crystal & space group & system & theory & remark & residual resistivity [μΩ cm] & residual resistivity per defect concentration [μΩ cm per % of sites] \\
\hline
ditantalum nitride & P-3m1, #164 & random substitution of nitrogen by carbon, 9% of N sites, equivalent to 3.0 per 100 total lattice sites, no thermal vibrations, isotropic average & LDA + Kubo-Greenwood on PBEsol geometries & not checked against measurements; the extrapolation to zero broadening is over 20% unsure; unreliable and perhaps mostly an artifact, as the method gives even the perfect crystal a sizable resistivity & 2.9 & 0.96 \\
titanium disilicide & Fddd, #70 & randomly distributed Si vacancies, 4% of Si sites, equivalent to 2.9 per 100 total lattice sites, no thermal vibrations, isotropic average & PBEsol + Kubo-Greenwood & not checked against measurements & 64.4 & 23 \\